crystal  system  theory  remark  nearest-neighbour Ir–F distance, charge state +4 [angstrom]  off-center displacement of Ir (charge state +4) [angstrom]  nearest-neighbour Ir–F distance, charge state +3 [angstrom]  off-center displacement of Ir (charge state +3) [angstrom]  nearest-neighbour Ir–F distance, charge state +2 [angstrom]  off-center displacement of Ir (charge state +2) [angstrom]
α-AlF3  Ir_Al defect  DD-RSH-CAM  this charge state isn't settled  1.78  0.00  1.78  0.00  1.80  0.00